Computed values

crystal & symmetry & system & method & remark & result \\
\hline
BeAlB$_3$O$_7$ & C222$_1$ & (110) face & r²SCAN & - & specific surface energy 1.31 J/m² \\
ScFe$_3$Si$_2$ & P6/mmm & (10$\bar{1}$1) face & r²SCAN & - & specific surface energy 2.30 J/m² \\
Zn$_2$GeSe$_4$ & I$\bar{4}$ & - & the study of doping limits (r2SCAN+rVV10, against HSE06's band edges) & - & E$_F$ − E$_V$ at the p-type doping limit 0.27 eV; n-type Fermi-level pinning position below the conduction band edge 0.29 eV; lower of the n-type and p-type doping limits 0.27 eV \\
HfTaC$_2$ & R$\bar{3}$m & - & phonons alone in r2SCAN, at 300 K & - & r2SCAN electron mean free path at 300 K 6.4 nm \\
CaMgS2 & Pmma & - & r²SCAN & - & B$_0$ 69 GPa \\
LiGaAl$_2$As$_2$Se$_2$ & P$\bar{4}$m2 & - & r2SCAN+rVV10 & - & magnetic moment per atom 0.00 μB per atom \\
TeSO$_5$ & P2$_1$2$_1$2$_1$ & - & r2SCAN+rVV10 & - & magnetic moment per atom 0.00 μB per atom \\
orthorhombic yttrium orthoaluminate & - & - & r²SCAN & without LO-TO splitting & maximum zone-center phonon frequency (no LO-TO splitting) 735 1/cm \\